Calculated properties

[rev-vdW-DF2] reaction Ru(Me-amd)2(CO)2* → Ru(Me-amd)2(CO)* + CO* on Ru(10-15) precovered with 11.8 H per nm², 1.69 nm² cell, Me-amd: N,N'-dimethylacetamidinate (remark: DFT didn't follow the whole path): Ru-C distance in the transition state (breaking bond) = 3.09 Å, magnitude of the transition state's imaginary frequency (rigid slab) = 77 cm-1, net Bader charge on the adsorbate in the transition state = -0.96 e, zero-point correction to the forward barrier = -0.02 eV